{"formula": "gas-phase reaction CH3CH2OH + Si(O)(OSiH3)3 → CH2CH2OH + Si(OH)(OSiH3)3", "case": "second reactant: a molecular model of a non-bridging oxygen, which is an Si-O radical; surface modeled: silica", "xc": "r2SCAN-D4//ωB97X-D3(BJ)", "remark": "not checked against measurements", "enthalpic barrier at 298 K from infinitely separated reactants along the doublet reaction path [kJ/mol]": -44.0}
{"formula": "monoclinic (P21/c) ZrO2 with S on 6.25% of the anion sites", "case": "Zr32O60S4 supercell, zero stress", "xc": "HSE", "remark": "not checked against measurements", "calculated energy gap (counting any defect levels) [eV]": 3.4}
{"formula": "Ir(111)-(2×2) with 0.25 ML of O in fcc sites", "case": "surface Ir atom (bonded to O and 9 Ir, and to O of the adsorbate; 1.2 Å below the adsorbate-free surface's top heavy atom; one of 3 alike) beside reacted N2O (split into N2 (on Ir) and O (on Ir)), coverage = 0.98/nm2", "xc": "r2SCAN+rVV10", "remark": "other products may be lower", "internuclear distance of the iridium-oxygen bond [Å]": 2.06, "smallest bonded Ir–Ir distance [Å]": 2.61, "length of the longest iridium–iridium bond [Å]": 2.85, "surface–adsorbate Ir–O bond length [Å]": 2.06}
{"formula": "freestanding (011)-oriented HfO2 thin film 8 cation layers thick, cut from the ferroelectric orthorhombic Pca2_1 phase", "case": "spontaneous polarization along c, positive termination gains 2 F⁻ and negative termination has 2 O swapped for F, both per 37 Å²", "xc": "HSE06 on r2SCAN+rVV10 geometries", "remark": "not checked against measurements; includes the effect of the field from its faces' net charge; it may have no barrier to the lower form; rough, as the bare film leaves this phase; only metastable", "E(modified film + released H2O) − E(bare film + consumed HF), per pair of charges added to the faces [eV]": -1.291}
{"formula": "reduced-density amorphous InGaZnO4 (ρ = 5.53 g cm⁻³)", "case": "O atom (bonded to 1 In, 2 Ga and 1 Zn; 3.68 Å from the defect) at interstitial H (charge -1; as a hydroxyl; nearest metals Ga at 2.4 Å, Ga at 2.5 Å, Zn at 2.5 Å, Zn at 2.7 Å and In at 2.9 Å)", "xc": "HSE06 on r2SCAN geometries", "remark": "such values missed their lab check; a learned potential made the glass; metals trap two of the electrons, and in HSE06 such forms are almost never as stable as charge +1; includes a lasting rearrangement of the glass", "¹⁷O NMR quadrupolar coupling parameter C_Q [MHz]": 1.93}
{"formula": "methylated amorphous SiO2 (a model of SiOCH), with 2.8 Si-CH3 and 1.4 OH per nm²", "case": "(tert-butylimido)tris(dimethylamido)tantalum adsorbed, 1.45 nm² cell", "xc": "transition-state theory on HSE06-D3(BJ)//r2SCAN+rVV10", "remark": "not checked against measurements; one patch of a glass that a learned potential made; the slab may have a lower form", "molecular desorption activation energy from the local Arrhenius slope at 250 °C [eV]": 1.00, "log10 of the rate coefficient for molecular desorption in s⁻¹ at 150 °C": 10.1, "log10 of the rate coefficient for molecular desorption in s⁻¹ at 250 °C": 12.4}
{"formula": "the reaction Al(N(CH3)2)* → Al* + N(CH3)2* on Al/Co-terminated CoAl(110)", "xc": "harmonic transition-state theory on r2SCAN+rVV10//rev-vdW-DF2", "remark": "the same calculation in rev-vdW-DF2 missed its lab check on barriers; the slab's lower magnetic state isn't used", "log10 of the forward rate constant in s⁻¹ at 200 °C": -1.3, "log10 of the forward rate constant in s⁻¹ at 300 °C": 0.9, "log10 of the forward rate constant in s⁻¹ at 400 °C": 2.5, "300 °C reverse rate constant per site at unit coverages, log10(k/s⁻¹)": 7.8}
{"formula": "clean Mo(110)", "case": "bis(cyclopentadienyl)dihydridomolybdenum adsorbed, A = 1.12 nm² per cell", "xc": "RPBE//r2SCAN+rVV10", "remark": "not checked against measurements; the adsorbed molecule has a nearly broken bond", "molecular ΔE_ads (negative for binding) [eV]": -1.08}
{"formula": "MoCl5(ads) → MoCl4(ads) + Cl(ads) on MoSi2(112) (tetragonal, Si termination, H precoverage 7.3 nm⁻²)", "case": "in-plane cell area 1.24 nm²", "xc": "optB88-vdW//rev-vdW-DF2", "remark": "the same calculation in rev-vdW-DF2 missed its lab check on clean surfaces' barriers; the surface itself rearranges; the layer rearranges into a higher form than its reference, and a lower one may exist; it binds differently on the clean surface", "coverage-induced shift of the transition-state energy from its clean-surface value, both relative to the gas phase [eV]": 1.59}
{"formula": "isolated neutral Nb–Xe atom pair", "case": "for the lowest-energy unrestricted determinant found", "xc": "scalar-relativistic CCSD(T)", "remark": "unlike r2SCAN's", "excess of α over β electrons at an interatomic distance of 1.3 Å": 1, "excess of α over β electrons at an interatomic distance of 1.4 Å": 1, "excess of α over β electrons at an interatomic distance of 1.5 Å": 3, "excess of α over β electrons at an interatomic distance of 1.6 Å": 3, "excess of α over β electrons at an interatomic distance of 1.8 Å": 3}
{"formula": "splitting of the silicon–nitrogen bond of Si(NH2)2-NH in the Si(NH2)2NH(SiH2NH)2 ring, a molecular model of silicon nitride, on reaction with HF2⁻ in water", "case": "microsolvated by 3 extra waters, 1 mol/L etchant, associative route", "xc": "ωB97M-V/SMD//B3LYP-D4", "remark": "this method missed its lab check; ωB97M-V's Si-N barriers are far below those from measured etch rates", "ΔE‡_elec(gas) contribution to ΔG‡ (25 °C) [kJ/mol]": -44.6, "continuum solvation correction ΔΔG_solv to the free-energy barrier at 25 °C [kJ/mol]": 10.1, "zero-point component ΔE_ZPE of the Gibbs activation energy at 25 °C [kJ/mol]": 23.0, "thermal enthalpy contribution to the Gibbs free energy of activation at 25 °C [kJ/mol]": -2.9, "entropic contribution (−TΔS‡) to the Gibbs free energy of activation at 25 °C [kJ/mol]": 61.4}
{"formula": "non-polar orthorhombic (Pbcn) HfO2 with uncompensated vacancies on 3.12% of the O sites", "case": "Hf32O62 supercell, zero stress", "xc": "HSE06 on r2SCAN+rVV10 geometries", "remark": "not checked against measurements", "HOMO offset relative to the polar orthorhombic Pca2_1 phase, with levels aligned at the anions [eV]": 0.17, "conduction band edge relative to that of the polar Pca21 phase, with levels aligned at the anions [eV]": -0.03}
{"formula": "gas-phase reaction MoH2Cp2 + Si(OH)(NH2)3 → MoH2(OSi(NH2)3)Cp + CpH", "case": "second reactant: a molecular model of a silanol on nitride; surface modeled: silicon nitride", "xc": "ωB97M-V//ωB97X-D3(BJ)", "Eckart transmission coefficient for the highest-energy transition state at 100 °C": 3.5, "Eckart transmission coefficient for the highest-energy transition state at 200 °C": 2.1, "Eckart transmission coefficient for the highest-energy transition state at 300 °C": 1.6, "Eckart transmission coefficient for the highest-energy transition state at 400 °C": 1.4}
{"formula": "wurtzite ZnO", "sg": "P63mc", "case": "Na on Zn's site, in its lowest form at each charge", "xc": "DD-r2SCAN", "remark": "not checked against measurements", "charge-state -1 relaxation volume, Fermi level pinned to the valence band edge [Å³]": 4.5, "V_rel (q = -1, E_F = CBM) [Å³]": 2.0, "sensitivity of the defect formation energy to biaxial tensile strain in the (001) plane, charge state -1, electron chemical potential at the VBM [meV/%]": -45, "slope of defect formation energy vs. tensile strain, uniaxial stress along [100], charge -1, Fermi level at the valence band edge [meV/%]": -12}
{"formula": "isolated neutral Cr–Cu atom pair", "case": "lowest-energy state found, zero impact parameter, as a function of c.m. collision energy", "xc": "scalar-relativistic ωB97M-V", "remark": "not checked against measurements", "closest-approach distance at 1000 eV [Å]": 0.520, "closest-approach distance at 3000 eV [Å]": 0.3648}
{"formula": "CaPdPb", "sg": "Pnma", "case": "r2SCAN-relaxed structure, b < a < c", "xc": "r2SCAN+SOC", "resistivity–mean free path product for transport along a, constant-λ approximation [×10⁻¹⁶ Ω m²]": 27.2, "ρ₀λ product along b (constant mean free path approximation) [×10⁻¹⁶ Ω m²]": 18.9, "(ρ₀λ)_c, constant mean free path [×10⁻¹⁶ Ω m²]": 21.9, "ρ·λ (constant-MFP model, with ρ taken as 3/Tr σ) [×10⁻¹⁶ Ω m²]": 22.1}
{"formula": "gas-phase adduct of InF3 with SiH3N(CH3)2 preceding ligand exchange to In(N(CH3)2)F2 and SiH3F", "case": "spin-zero state", "xc": "PBE0-D3(BJ)//ωB97X-D3(BJ)", "remark": "not checked against measurements", "298 K enthalpy referenced to the isolated reactants [kJ/mol]": -132.9}
{"formula": "amorphous Ga2O3", "case": "O atom (bonded to 3 Ga; 3.88 Å from the defect) at interstitial H (charge +1; as a hydroxyl; nearest metals Ga at 2.4 Å, Ga at 2.6 Å, Ga at 2.6 Å, Ga at 3.1 Å and Ga at 3.4 Å)", "xc": "r²SCAN", "remark": "not checked against measurements; a learned potential made the glass; includes a lasting rearrangement of the glass; without the cell's charged background, about 0.2 eV higher per unit of positive charge; with the core hole its sign may differ", "initial-state O 1s core-level binding energy shift relative to the O average in the defect-free film [eV]": -0.21, "initial-state ΔBE(O 1s) vs. the same atom without the defect [eV]": -0.02}
{"formula": "polar orthorhombic (Pca21) ZrO2 with Gd on 18.8% of the cation sites and compensating vacancies on 4.69% of the O sites", "case": "σ = 0, single SQS configuration, Zr26Gd6O61", "xc": "LDA", "remark": "not checked against measurements; the polar phase is strongly distorted; a more distorted form of the stress-free polar phase is lower", "a-axis length [Å]": 5.187, "unit-cell parameter b [Å]": 5.095, "unit-cell dimension along the c axis [Å]": 5.124}
{"formula": "isolated neutral K–V atom pair", "case": "ΔE = E_pair − ΣE_atom, lowest electronic state identified", "xc": "scalar-relativistic r2SCAN", "remark": "not checked against measurements; r2SCAN's free V atom has a configuration that isn't the lowest in CCSD(T)", "two-body interaction energy at 0.8 Å separation [eV]": 186.3, "two-body interaction energy at 0.9 Å separation [eV]": 117.6, "two-body interaction energy at 1 Å separation [eV]": 78.96, "two-body interaction energy at 1.1 Å separation [eV]": 52.41, "two-body interaction energy at 1.2 Å separation [eV]": 35.32, "two-body interaction energy at 1.3 Å separation [eV]": 23.83}
{"formula": "N-covered Ru(0001) at a coverage of 1.3 N atoms/nm², starting from the clean surface", "case": "surface area of 0.76 nm² per cell", "xc": "r2SCAN+rVV10", "broken backbonds per supercell": 0.0}
{"formula": "ZrN", "sg": "Fm-3m", "case": "unsupported (110) film with a thickness of 0.65 nm, made, [001] transport, 4 ML slab, 300 K", "xc": "r²SCAN", "remark": "not checked against measurements; magnetic here, unlike the bulk, perhaps spuriously; functionals differ widely on its moments", "ballistic-limit G/W [G₀/nm]": 6.30, "ballistic conductance normalised to cross-sectional area [×10¹⁵ S/m²]": 0.754, "bulk-normalized ballistic conductance per area": 0.718, "conductivity ratio σ/σ_bulk assuming equal, constant relaxation times": 0.445, "majority-spin fraction of the ballistic conductance [%]": 49}
{"formula": "the reaction CHCHNH* → CHCHN* + H* on Si-terminated NiSi2(111)", "xc": "harmonic transition-state theory on rev-vdW-DF2", "remark": "this method missed its lab check on barriers", "log10 of the forward rate constant in s⁻¹ at 200 °C": 1.9, "log10 of the forward rate constant in s⁻¹ at 300 °C": 3.8, "log10 of the forward rate constant in s⁻¹ at 400 °C": 5.2, "300 °C reverse rate constant per site at unit coverages, log10(k/s⁻¹)": 8.1}
{"formula": "clean Rh(111)", "case": "ordered monolayer of the phosphonic acid C12H27O3P (R-PO(OH)2 → RPO3H* + ½ H2, R = dodecyl)", "xc": "optB88-vdW on rev-vdW-DF2 geometries", "remark": "not checked against measurements; a small difference, which magnifies errors", "ΔE_rxn per additional molecule for a coverage change from 3.22 to 4.02 nm⁻² (exothermic if negative) [eV]": -3.1, "ΔE_rxn per additional molecule for a coverage change from 4.02 to 4.60 nm⁻² (exothermic if negative) [eV]": -2.6}
{"formula": "one iron atom on an unsupported, defect-free monolayer of InSe", "xc": "RPBE on r2SCAN+rVV10 geometries", "remark": "not checked against measurements; may not be converged; a trap on the path costs more to leave; assumes that the spin changes freely", "cross-layer diffusion barrier starting at the landing site [eV]": 0.36}
{"formula": "1:1 complex formation in water (GeF(OH)3(H2O) + HF ⇄ GeF2(OH)2(H2O)2)", "xc": "ωB97M-V/SMD//B3LYP-D4 with no outer waters", "remark": "not checked against measurements, and ωB97M-V/SMD's mean absolute error on binding constants is 8.1 log units", "decimal logarithm of the equilibrium constant K at 25 °C": 0.8, "Δ_rG⦵(25 °C) [kJ/mol]": -4.4}
{"formula": "β-Si3N4", "case": "substitutional C impurity at the Si site adjacent to a substitutional B impurity at the Si site, charge 0, spin 1/2, about C1 symmetry, nucleus: N with 2 Si at 1.72 Å, with the most spin", "xc": "HSE", "isotropic part of the nitrogen-14 hyperfine tensor [MHz]": 24.3, "¹⁴N anisotropic hyperfine constant b (A∥ = a + 2b) [MHz]": 37.3, "¹⁴N NQCC [MHz]": 5.16, "quadrupole asymmetry parameter": 0.65, "spin density integrated over the atom's Voronoi cell [electrons]": 0.782, "l = 0 projected spin population in the atom's PAW sphere [electrons]": 0.018}
{"formula": "OH⁻-mediated Si–N bond scission in the SiCN model cluster Si(CH3)(OH)2-NHSiH3 in water", "case": "microsolvated by 3 extra waters, 1 mol/L etchant, associative route", "xc": "ωB97M-V/SMD//B3LYP-D4", "remark": "this method missed its lab check; the change with temperature is unreliable; ωB97M-V's Si-N barriers are far below those from measured etch rates", "ΔG‡ at 80 °C (maximum rise in G from the reactants or any prior minimum) [kJ/mol]": 80.5, "decadic logarithm of the Eyring–Polanyi rate per bond in s⁻¹ at 80 °C with etchant at 1 mol dm⁻³": 1.0}
{"formula": "SiCl adsorbate on a Sc/Si-terminated ScSi(010) slab (bulk axes c < a < b)", "xc": "RPBE//rev-vdW-DF2", "remark": "the same calculation in rev-vdW-DF2 missed its lab check; a bond is so stretched that an adsorbate may be little more than its pieces", "ΔE_form with SiH4, HCl and H2 gases as the energy reference [eV]": -1.46}
{"formula": "acetone adsorbed on bare C54-TiSi2(001)", "case": "associative (non-dissociative) adsorption at 0.64 nm⁻²", "xc": "r2SCAN+rVV10", "remark": "the thin slab distorts; the surface is metastable, as it has a lower form", "E_def(surface) [eV]": 0.25, "adsorbate deformation energy [eV]": 2.98, "interaction energy between the distorted adsorbate and distorted surface [eV]": -5.44, "non-local van der Waals contribution to the adsorption energy [eV]": -0.37}
{"formula": "gaseous LaCl3(NCMe)", "case": "name: (acetonitrile)trichlorolanthanum", "xc": "ωB97M-V//ωB97X-D3(BJ)", "C 2p AO contribution to the excess-electron MO (optimized anion) [%]": 35, "N 2p AO contribution to the excess-electron MO (optimized anion) [%]": 33, "C 2s AO contribution to the excess-electron MO (optimized anion) [%]": 11, "La 5d AO contribution to the excess-electron MO (optimized anion) [%]": 7, "H 1s AO contribution to the excess-electron MO (optimized anion) [%]": 4, "excess-electron orbital weight outside the occupied free-atom shells (relaxed anion) [%]": 8}
{"formula": "ScCuGe", "sg": "P-62m", "case": "r²SCAN geometry", "xc": "LAK", "ballistic conductance per unit area across the (0001) plane [×10¹⁵ S/m²]": 0.190, "ballistic conductance per unit area across the (10-10) plane [×10¹⁵ S/m²]": 0.107, "ballistic conductance per unit area across the (11-20) plane [×10¹⁵ S/m²]": 0.104, "ballistic conductance per unit area across the (10-11) plane [×10¹⁵ S/m²]": 0.169}